Calculated properties

Within HSE06, an adatom of O on free-standing monolayer 2H-WS2 (remark: not checked against measurements) is found to have a binding energy of the free neutral atom to the sheet (positive if bound) of 2.90 eV.

Within HSE06, an interstitial of Cu within the atomic layer of free-standing single-layer InSe (remark: depends on the cell's size; the same atoms are lower as another defect; not checked against measurements) is found to have a binding energy of the free neutral atom to the sheet (positive if bound) of 1.39 eV.

Pd adatom on a freestanding h-BN monolayer was studied in HSE06 (remark: not checked against measurements), where its binding energy of the free neutral atom to the sheet (positive if bound) equals 0.65 eV.

an adatom of F on free-standing monolayer 2H-MoTe2 was studied in r²SCAN+rVV10 (remark: not checked against measurements), where its binding energy of the free neutral atom to the sheet (positive if bound) equals 2.24 eV.

Within rev-vdW-DF2, an adatom of Ni on free-standing monolayer GaSe (remark: the same atoms are lower as another defect; not checked against measurements) is found to have a binding energy of the free neutral atom to the sheet (positive if bound) of 2.75 eV.

Within r²SCAN+rVV10, a single S atom adsorbed on a free-standing 2H-MoS₂ monolayer at +2% biaxial strain (remark: not checked against measurements) is found to have a binding energy of the free neutral atom to the sheet (positive if bound) of 2.06 eV.

interstitial Mo inside the layer in free-standing monolayer 2H-WSe2 was studied in rev-vdW-DF2 (remark: the same atoms are lower as another defect; not checked against measurements), where its binding energy of the free neutral atom to the sheet (positive if bound) equals 1.65 eV.

Within HSE06, an adatom of Na on free-standing monolayer 1T-SnS2 (remark: depends on the cell's size; not checked against measurements) is found to have a binding energy of the free neutral atom to the sheet (positive if bound) of 2.11 eV.

Within HSE06, an adatom of Mo on free-standing monolayer 2H-MoSe2 (remark: the same atoms are lower as another defect; not checked against measurements) is found to have a binding energy of the free neutral atom to the sheet (positive if bound) of 0.53 eV.